First-principles data

formula	symmetry	theory	result
L12 scandium trialuminide	-	r2SCAN	r2SCAN resistivity of a square wire of width 8 nm at 300 K 26.3 micro-ohm cm
Be$_2$CuIr	P4/mmm, No. 123	r2SCAN	r2SCAN resistivity of a square wire of width 8 nm at 300 K 14.8 micro-ohm cm
IrZn	P-6m2	r2SCAN	r2SCAN resistivity of a square wire of width 8 nm at 300 K 9.1 micro-ohm cm
AlSr$_4$Ge$_3$	Pmm2, No. 25	r2SCAN	r2SCAN resistivity of a square wire of width 8 nm at 300 K 44.4 micro-ohm cm
PtCa$_2$LiN$_2$	Pmmm, No. 47	r2SCAN	r2SCAN resistivity of a square wire of width 8 nm at 300 K 3.0 micro-ohm cm
NbMgB$_4$	Immm, No. 71	r2SCAN	r2SCAN resistivity of a square wire of width 8 nm at 300 K 16.2 micro-ohm cm
OsTc$_2$Ta$_2$Zr	P3m1, No. 156	r2SCAN	r2SCAN resistivity of a square wire of width 8 nm at 300 K 22.4 micro-ohm cm
Cu$_2$YbGe$_2$	I4/mmm, No. 139	r2SCAN	r2SCAN resistivity of a square wire of width 8 nm at 300 K 17.5 micro-ohm cm
CrB-type YSi	Cmcm	r2SCAN	r2SCAN resistivity of a square wire of width 8 nm at 300 K 17.1 micro-ohm cm; ρ$_{ph}$(300 K) × density 105.8 μΩ cm g/cm³
LiSc2Be6P6	P-31m	r2SCAN	r2SCAN resistivity of a square wire of width 8 nm at 300 K 35.9 micro-ohm cm
WP	P-6m2	r2SCAN	r2SCAN resistivity of a square wire of width 8 nm at 300 K 14.8 micro-ohm cm
Ag$_2$YbSi$_2$	I4/mmm, No. 139	r2SCAN	r2SCAN resistivity of a square wire of width 8 nm at 300 K 22.2 micro-ohm cm
Rh$_2$BaGeAs	I4mm, No. 107	r2SCAN	r2SCAN resistivity of a square wire of width 8 nm at 300 K 52.4 micro-ohm cm
ZnPd$_2$Li	Fm-3m, No. 225	r2SCAN	r2SCAN resistivity of a square wire of width 8 nm at 300 K 26.4 micro-ohm cm
BiThPo	P4/nmm, No. 129	r2SCAN	r2SCAN resistivity of a square wire of width 8 nm at 300 K 39.8 micro-ohm cm
InPt$_5$Si	P4/mmm, No. 123	r2SCAN	r2SCAN resistivity of a square wire of width 8 nm at 300 K 30.3 micro-ohm cm
PdNaH$_3$	Pm-3m, No. 221	r2SCAN	r2SCAN resistivity of a square wire of width 8 nm at 300 K 6.3 micro-ohm cm
Pt$_4$Sr$_4$GeP$_3$	R3, No. 146	r2SCAN	r2SCAN resistivity of a square wire of width 8 nm at 300 K 247.0 micro-ohm cm
γ-TiH	P42/mmc	r2SCAN	r2SCAN resistivity of a square wire of width 8 nm at 300 K 22.2 micro-ohm cm
ZrCuSiAs	P4/nmm	r2SCAN	r2SCAN resistivity of a square wire of width 8 nm at 300 K 47.7 micro-ohm cm
GaSr$_4$Ge$_3$	Pmm2, No. 25	r2SCAN	r2SCAN resistivity of a square wire of width 8 nm at 300 K 46.3 micro-ohm cm
In$_2$Mg$_2$Sr	I4/mmm, No. 139	r2SCAN	r2SCAN resistivity of a square wire of width 8 nm at 300 K 34.5 micro-ohm cm
VSiB	Cmcm	r2SCAN	r2SCAN resistivity of a square wire of width 8 nm at 300 K 25.3 micro-ohm cm
GaTi$_2$N	P6$_3$/mmc, No. 194	r2SCAN	r2SCAN resistivity of a square wire of width 8 nm at 300 K 34.5 micro-ohm cm
CaSiH	R-3m, No. 166	r2SCAN	r2SCAN resistivity of a square wire of width 8 nm at 300 K 114.4 micro-ohm cm
Al$_4$NiCa	Cmcm, No. 63	r2SCAN	r2SCAN resistivity of a square wire of width 8 nm at 300 K 17.8 micro-ohm cm
BeNb$_2$BP	P-6m2, No. 187	r2SCAN	r2SCAN resistivity of a square wire of width 8 nm at 300 K 43.7 micro-ohm cm
L12 ytterbium trialuminide	-	r2SCAN	r2SCAN resistivity of a square wire of width 8 nm at 300 K 30.2 micro-ohm cm
CuPt$_2$Li	P6$_3$/mmc, No. 194	r2SCAN	r2SCAN resistivity of a square wire of width 8 nm at 300 K 7.7 micro-ohm cm
Cd$_2$Hg$_2$LaCs	P-3m1, No. 164	r2SCAN	r2SCAN resistivity of a square wire of width 8 nm at 300 K 56.7 micro-ohm cm
Al$_5$Ag$_2$Li	R-3m, No. 166	r2SCAN	r2SCAN resistivity of a square wire of width 8 nm at 300 K 19.1 micro-ohm cm
Ag$_2$TcSc$_3$	P4/mmm, No. 123	r2SCAN	r2SCAN resistivity of a square wire of width 8 nm at 300 K 19.5 micro-ohm cm